the vapor-phase exchange reaction of Nb(CH₃)₃Cl₂ with SiH₃N(CH₃)₂ yielding Nb(N(CH₃)₂)(CH₃)₃Cl and SiH₃Cl was studied in PBE0-D3(BJ)//ωB97X-D3(BJ) (remark: not checked against measurements), where its enthalpy change from reactants to products at 298 K equals 17.6 kJ/mol. Within r²SCAN, the Mg_Ti defect in anatase (titanium(IV) oxide) (total magnetization (μB): 1 for q = +1, 0 for q = 0) (remark: the same atoms are lower as another defect; the host also self-traps holes; such energies were too low in their lab check) is found to have a vertical photoionisation energy for hole release from charge state +1 of 1.35 eV. gaseous BeBr2 (name: beryllium dibromide) was studied in G0W0@ωB97X-D3(BJ)//ωB97X-D3(BJ) (remark: not checked against measurements), where its BE of occupied level 2 (levels counted from the highest, degeneracies grouped) equals 11.9 eV, its BE of occupied level 3 (levels counted from the highest, degeneracies grouped) equals 13.1 eV, its BE of occupied level 4 (levels counted from the highest, degeneracies grouped) equals 13.8 eV and its BE of occupied level 5 (levels counted from the highest, degeneracies grouped) equals 24.4 eV. Within r²SCAN with a full core hole, the O atom (of those within 4 Å) whose 1s level changes most at an O vacancy (charge 0) in amorphous In-Ga oxide (In:Ga = 3:1) (remark: such values missed their lab check; a learned potential made the glass; some sites may ionize in a larger cell; some sites aren't minima in HSE06; some sites include a lasting rearrangement of the glass) is found to have a mean O K-edge XAS centroid shift for the 3 sites bonded to 3 In and 1 Ga, relative to the same atom in the defect-free structure of -0.05 eV, a mean change in the first moment of the O K-edge absorption spectrum of each atom on introducing the defect, over the 5 O atoms bonded to 4 In of -0.12 eV and a mean O K-edge XAS centroid shift for the 3 sites bonded to 1 In and 2 Ga, relative to the same atom in the defect-free structure of 0.01 eV. a single silver adatom at an A-type step, with its square microfacet, on Au(111) was studied in transition-state theory on RPBE with r²SCAN+rVV10's prefactor (remark: the same calculation in r2SCAN+rVV10 missed its lab check on barriers), where its on-terrace surface-diffusion hopping rate per path at 25 °C equals 4.1e+10 s⁻¹. the reaction Al(C2H5)3* → Al(C2H5)2* + C2H5* on Al-terminated Al3Ta(110) precovered with 2.9 N(CH3)2 per nm² (1.4 nm² cell) was studied in harmonic transition-state theory on RPBE//rev-vdW-DF2 (remark: the layer rearranges into a higher form than its reference, and a lower one may exist; any barrier to entering the layer is left out; may be too fast, as any rise to the separated fragments isn't counted), where its log10(sr) at 300 °C, with sr the reactive sticking coefficient without blocking by the layer equals -21.7. The Ga_Si–Ga_Si center in 4H-carborundum (P6₃mc, no. 186) (4H polytype, charge -1, spin 1/2, on the hexagonal site of Si and the hexagonal site of Si, about Cs symmetry, nucleus: Si with 4 C at 1.82 to 1.90 Å, 1.82 Å from the atom with the most spin) was studied in DD-PBE0 on HSE06 geometries, where its net spin within the atom's Voronoi cell equals 0.003 electrons. Within DFT-LDA, polar orthorhombic (Pca21) ZrO2 with Sc on 6.25% of the cation sites and V on 6.25% of the cation sites (stress-free, one quasi-random Zr28Sc2V2O64 cell, uniform polarization reversal with oxygen crossing the cation planes, through Pbcm) (remark: the same calculation in r2SCAN+rVV10 missed its lab check; real films switch at far lower fields) is found to have an ideal coercive field from the steepest point of the switching energy profile, forward of 11.7 MV/cm and a backward-switching intrinsic Ec, from the steepest gradient of the energy–polarization path of 10.5 MV/cm. The reaction Ga* + 3 F* + 2 Si(CH3)3(OCH3)(g) → GaF(OCH3)2(g) + 2 SiF(CH3)3(g) at the added Ga atom (originally bonded to 6 F) on GaF₃(01-12) with an extra GaF₃ formula unit (2.01 nm² surface cell) was studied in r²SCAN+rVV10 (remark: this method missed its lab check on which materials etch), where its overall reaction energy, normalised to the number of atoms removed equals 2.38 eV. Within r²SCAN+rVV10, the band of the Hf-O stretch of O bonded to two Al and Hf (mixed with the Al-O stretch of O bonded to two Al and Hf; one mode per cell) at the reacting site before the step O-HfCl3* + H2O → O-HfCl2(OH)* + HCl (earlier: HfCl4 binds at O-H and loses Cl as HCl) on hydroxylated α-Al₂O₃(0001) surface with 15.3 bridging OH groups per nm² (cell area 1.4 nm²) is found to have a bond length averaged over the stretching bonds of 1.979 Å, an interatomic force constant along the bond axis, from the Cartesian Hessian of 14.5 eV/Å² and a share of the assigned vibration in the band of 51 %. An O atom (bonded to 1 In, 1 Ga and 1 Zn; to 2 In and 1 Ga without the defect; 1.99 Å from the defect) at an O vacancy (charge +2; the missing O was bonded to 2 In, 1 Ga and 1 Zn; nearest metals Zn at 2.2 Å, Ga at 2.3 Å, In at 2.5 Å, In at 2.5 Å and Ga at 3.2 Å) in amorphous In-Ga-Zn oxide (In:Ga:Zn = 4:1:1) was studied in LAK on r²SCAN geometries (remark: such values missed their lab check; a learned potential made the glass; includes a lasting rearrangement of the glass; the sign means little, as η is near 1), where its NQCC C_Q for ¹⁷O equals -4.69 MHz. Within GGA-PBEsol, the band of the umbrella of CH3 bonded to N (6 modes per cell) at the reacting site after the step O-H* + Hf(NMe2)4 → O-Hf(NMe2)3* + HNMe2 on Si0.5Ge0.5(100), with OH on each dimer's Si and H on its Ge, on alternate sides of the row (1.2 nm² cell) (remark: one random arrangement of the alloy; the product may have lower forms) is found to have an intensity-weighted mean harmonic frequency of 1387 cm-1. Within HSE, vanadium incorporated on the lanthanum sublattice in A-type lanthanum sesquioxide (+1 charge state, S = 1/2, symmetry close to Cs) is found to have a total spin population on the La atoms of 0.01 electrons, a total spin population on the O atoms of 0.05 electrons and a total spin population on the V atoms of 0.94 electrons. The recoil ejection of H from the surface of initially adsorbate-free Mo(110) slab with H added at an areal density of 7.2 nm⁻² (outermost H atom with 3 H-Mo bonds to the surface, recoil along the outward surface normal, 0.84 nm² cell, 0 K) was studied in r²SCAN molecular dynamics (remark: this method missed its lab check on differences between elements' cohesive energies), where its recoil energy threshold equals 3.23 eV and its ratio of the recoil energy threshold to the removal energy with atoms held fixed equals 1.01. Within rev-vdW-DF2, a bilayer of BiTeCl (Cl-Bi-Te from the bottom) on BiTeCl (Te-Bi-Cl from the bottom) sliding from AbC AcB to AbC BaC stacking (bottom-up stacking notation, uppercase anions) (remark: not checked against measurements) is found to have a lattice constant (fixed at the monolayer value) of 4.250 Å, a change in electrostatic potential difference across the slab (vacuum above minus vacuum below) of 91.9 mV, a switchable 2D polarisation (half the magnitude of the change in vertical dipole per unit area) of 0.407 pC/m, a 2D elastic tensor component C11 of one layer of 30.3 N/m and a 2D elastic tensor component C12 of one layer of 7.5 N/m. Within RPBE on rescaled r²SCAN geometries, a free-standing [100] NW (diameter 1.48 nm) of HfSi₂ (hafnium disilicide) (Cmcm, no. 63) (39 atoms per unit cell, composition Hf₁₃Si₂₆) (remark: partly reconstructed from the ideal cut) is found to have a N(EF) of 0.382 states/(eV atom).